reaction MoCp(CO)2(NO)* → Mo(CO)2(NO)* + (Cp)* on Mo(110) precovered with 4.6 H per nm², 1.75 nm² surface supercell
functional: r2SCAN+rVV10//rev-vdW-DF2
remark: the same calculation in rev-vdW-DF2 missed its lab check on clean surfaces' barriers; DFT didn't follow the whole path; the clean surface's value is doubtful
energy of the transition state less that on the clean surface, both relative to the gas: 0.07 eV